Calculations on CuCdInO3 (space group P3m1) with MACE-MPA-0 (machine-learned potential) yield a formation energy of -1.03 eV/atom.
Calculations on Pb$_{2}$TaSnO$_{6}$ (space group P4/mmm) with DFT (LDA) yield a formation energy of -2.04 eV/atom.
Calculations on Fe2Si3 (space group P-4c2) with PET-OMat-S+D3(BJ) (machine-learned potential) yield a formation energy of -0.51 eV/atom.
With DFT (r2SCAN), we obtain for AgCu$_{2}$Sn (space group P$\bar{6}$m2) (remark: doubtful: it includes the strain energy of another functional's geometry) a formation energy of 0.29 eV/atom.
With DFT (PBE), we obtain for HZO (HfZrO$_{4}$) (space group P2$_{1}$/c) a formation energy of -3.43 eV/atom.
Calculations on PdNiGeSi (space group Pmc2$_{1}$) with DFT (PBEsol) yield a formation energy of -0.50 eV/atom.
With DFT (PBE), we obtain for Sr2RuHfO6 (space group P4/mmm) a formation energy of -2.57 eV/atom.
Calculations on Sn$_{2}$BrI$_{3}$ (space group P3m1) with DFT (LDA) (remark: doubtful: it includes the strain energy of another functional's geometry) yield a formation energy of -0.87 eV/atom.